Simulation summary

Within HSE06, Al-doped wurtzite ZnO with Al on 4.17% of cation sites and charge-compensating vacancies on 2.08% of cation sites (single-domain, fully relaxed Zn45Al2O48 supercell, one special quasi-random structure) (remark: the same calculation in r2SCAN+rVV10 missed its lab check) is found to have a d33 of 10.2 pm/V, a d31 of -4.8 pm/V, a d15 of -10.1 pm/V and an effective thin-film piezoelectric constant d33,f, clamped in plane, along c of 5.70 pm/V.
Pca2₁ Hf0.5Zr0.5O2 with Y on 6.25% and W on 3.12% of the cation sites (σ = 0, Zr15Hf14Y2WO64 SQS (one configuration), monodomain, direction 1 = longest axis, direction 3 = +P defined from the fluorite structure) was studied in GGA-PBEsol (remark: not checked against measurements), where its d33 equals -2.3 pm/V, its d31 equals -3.2 pm/V, its d32 equals -2.4 pm/V, its d15 equals -3.0 pm/V, its d24 equals 8.7 pm/V and its effective thin-film piezoelectric constant d33,f, clamped in plane, along c equals -4.10 pm/V.